Computed values

crystal; space group; case; method; remark; E_form [eV/atom]; observed
W3Ag; P2/m, no. 10; -; SCAN; doubtful: it includes the strain energy of another functional's geometry; 0.58; -
VZn3; Pm-3m, no. 221; -; MACE-MPA-0 (machine-learned potential); -; -0.03; -
Ti2ZrMoSi4; Pmm2, no. 25; -; PET-OMat-S (machine-learned potential); -; -0.42; -
PtNi2; P-3m1; -; GGA-PBEsol; -; 0.01; -
Al3B3N5As; Cm, no. 8; -; GGA-PBE; doubtful: it includes the strain energy of another functional's geometry; -0.57; -
Cu2NbSbO6; R-3, no. 148; -; SevenNet-0 (machine-learned potential); -; -1.42; -
BaGa2ZrO6; R32, no. 155; -; MACE-MPA-0 (machine-learned potential); -; -2.40; -
germanium(II) selenide; F-43m, no. 216; -; rev-vdW-DF2; -; 0.05; GeSe (Pnma): formation enthalpy = -50.3 kJ/mol (298.15 K, fluorine combustion calorimetry)
Nb2Mo2CN3; P3m1; -; GGA-PBEsol; -; -0.79; -
Sn3Si7; R3m; -; revTPSS; doubtful: it includes the strain energy of another functional's geometry; 0.16; -
CdSn2O5; Cmcm, no. 63; -; GGA-PBE; -; -1.45; -
Na5LiF6; P-3m1, no. 164; -; GGA-PBE; -; -2.72; -
GeSb2Se4; -; two-dimensional crystal; LDA; -; -0.17; -
Ta6C5; C2/m, no. 12; -; LDA; doubtful: it includes the strain energy of another functional's geometry; -0.71; -
In3P2As; Imm2, no. 44; -; PET-OMAD-S+D3(BJ) (machine-learned potential); -; -0.14; -
SnGe2Te2Se; P1, no. 1; -; GGA-PBEsol; -; -0.19; -